crystal	symmetry	system	method	remark	heat of formation [eV atom⁻¹]	expt.
Zr2C3	Cmcm, #63	-	optB86b-vdW	doubtful: it includes the strain energy of another functional's geometry	-0.18	-
Li2Ga2S3Te	C2	-	GGA-PBEsol	-	-0.91	-
NbS2	R-3m	-	rVV10	-	-1.14	NbS2 (phase not stated): formation enthalpy = -356 kJ/mol (298.15 K)
HfTa2SiC4	R3m	-	r2SCAN meta-GGA	-	-0.44	-
CoAu3In4	P-3m1, #164	-	DFT-LDA	-	-0.16	-
BaNiPb3	I4mm, #107	-	BEEF-vdW	-	-0.27	-
Ti4N3	I4/mmm, #139	-	DFT-LDA	-	-2.15	-
silver gallium diselenide (AgGaSe2)	P3m1, #156	-	HSE06 hybrid DFT	-	-0.40	AgGaSe2 (I-42d): formation enthalpy = -239.4 kJ/mol (298 K, EMF)
Ca3ScPt4	P4/mmm	-	SevenNet-0 (machine-learned potential)	-	-0.98	-
TaPt	Pmma, #51	-	r2SCAN meta-GGA	-	-0.66	-
SnCdSeTe	R3m, #160	-	r2SCAN meta-GGA	doubtful: it includes the strain energy of another functional's geometry	-0.42	-
PdNi2	P-3m1, #164	-	DFT-LDA	-	0.09	-
SrCu2GeSe4	P3_221, #154	-	MS2	doubtful: it includes the strain energy of another functional's geometry	-0.69	-
Ti2AgAl3	P6_3/mmc, #194	-	r2SCAN meta-GGA	-	-0.35	-
Ca3La6BC2Pb3	C2/m, #12	-	r2SCAN meta-GGA	-	-0.52	-
Sn4Se3Te	-	atomically thin sheet	PBEsol+SOC	doubtful: it includes the strain energy of another functional's geometry	-0.30	-
SrCaNI	R3m, #160	-	HSE06 hybrid DFT	-	-1.22	-
SrHOF	P6_3mc, #186	-	GGA-PBEsol	-	-2.60	-
MnNi4Ge6	I-42m, #121	-	GAM	doubtful: it relaxed to a cell whose proportions differ from the given one's by over 8%	-0.09	-
Nb4Mo2Si3Ge	Immm, #71	-	vdW-DF3-opt2	doubtful: it includes the strain energy of another functional's geometry	-0.48	-
InSb5Te9	P3m1, #156	-	PET-OMAD-S+D3(BJ) (machine-learned potential)	-	-0.14	-
Hf6GaN	R-3, #148	-	rSCAN	doubtful: it includes the strain energy of another functional's geometry	-0.61	-
WTi2SiC4	P3m1	-	HSE06 hybrid DFT	doubtful: it includes the strain energy of another functional's geometry	0.01	-
BaPtGe3	I4mm, #107	-	GGA-PBEsol	-	-0.71	-
TlInSe	C2/m, #12	-	GGA-PBEsol	-	-0.30	-
GeSb4Se7	P-3m1	-	GGA-PBEsol	doubtful: it includes the strain energy of another functional's geometry	-0.26	-
In3Ga4P3Sb4	R3m, #160	-	PET-MAD-S 1.6 (machine-learned potential)	-	-0.22	-
tantalum monoarsenide (TaAs)	Cmcm, #63	-	GGA-PBEsol	-	-0.53	-
Mg3YLu2Rh2Au	Amm2	-	PET-OMat-S (machine-learned potential)	-	-0.67	-
MgY2O4	Cmce, #64	-	HSE06 hybrid DFT	-	-3.36	-
Mn2MoN	P-6m2	-	GGA-PBEsol	-	-0.24	-
In2Ga2NAs3	P3m1	-	SCAN	doubtful: it includes the strain energy of another functional's geometry	-0.02	-